formula	space group	case	theory	remark	(001) out-of-plane strain [%]
Mn₂GdSi₂	I4/mmm, tetragonal	+1.6% biaxial strain parallel to (001)	DFT (PBEsol)	-	-1.350
InCd₂LiSe₄	I4̄2m, tetragonal	+1.5% biaxial strain parallel to (001)	HSE06 hybrid DFT	-	-1.944
HfTiO4	P-421m	+0.8% biaxial strain in the (001) plane	DFT (PBEsol)	-	-0.480
Mn₂YbGe₂	I4/mmm, tetragonal	-1.6% biaxial strain parallel to (001)	r2SCAN meta-GGA	not the ground state	1.020
Ag3CuS2	I41/a	-0.8% biaxial strain in the (001) plane	r2SCAN meta-GGA	-	0.785
NiIn5	I4/mcm	+1.5% biaxial strain in the (001) plane	r2SCAN meta-GGA	-	-1.204
Ni₅Mn₄	I4/mmm, tetragonal	+1.5% biaxial strain parallel to (001)	DFT (PBEsol)	not the ground state	-1.787
CrSn₂Te₂F₂	P4̄m2, tetragonal	+4.5% biaxial strain parallel to (001)	r2SCAN meta-GGA	not the ground state	-5.276